Computed values

Q: What does r2SCAN+rVV10 give for one indium atom on an unsupported, defect-free monolayer of 1T-PtSe2 (as adsorbed) (remark: the spin state depends on the k-mesh)?
A: The Hirshfeld moment on In is 0.08 Bohr magnetons and the net magnetic moment (spin) is 1 Bohr magnetons.

Q: What does r2SCAN meta-GGA give for substitutional magnesium on the hafnium site complexed with an oxygen monovacancy (Mg_Hf–V_O) in m-hafnia (minimum-energy configuration at every charge state) (remark: not checked against measurements)?
A: The relaxation volume (charge state -1, electron reservoir at the VBM) is 0.0 Å³ and the relaxation volume at charge -1, Fermi level at the bottom of the conduction band is -0.9 Å³.

Q: What does rev-vdW-DF2 give for the reaction PH* → H* + P* on Al/Co-terminated CoAl(110) (remark: not checked against measurements)?
A: The reaction energy with each species adsorbed separately is -0.71 eV.

Q: What does RPBE ΔSCF on r2SCAN+rVV10 geometries give for an O atom (in C5H2F5O2; bonded to H and C, and to Ti of the surface; donating an H bond to O) of reacted hexafluoroacetylacetone (enol) (split into C5H2F5O2 (on Ti) and F (on Ti)) on bare TiN(100) (coverage 0.86 per nm²) (remark: not checked against measurements; other products may be lower)?
A: The core-level O 1s binding-energy shift (relative to O bonded to H and C in gaseous Hhfac, after adding the adsorbate-free surface's work function) is -3.64 eV.